{"compound": "P replacing one Ge atom near the interface of the GeO₂/Ge(001) stack after H addition", "system": "3.6 Å deep in Ge, measured from interface 1", "method": "r²SCAN", "remark": "one site in one model; this method missed its lab check", "P-H bond length (charge state 0) [Å]": 1.436, "harmonic P-H stretch wavenumber (charge state 0) [cm-1]": 2173, "anharmonic P-H stretch wavenumber (charge state 0) [cm-1]": 2052, "harmonic P-D stretch wavenumber (charge state 0) [cm-1]": 1561, "anharmonic P-D stretch wavenumber (charge state 0) [cm-1]": 1499}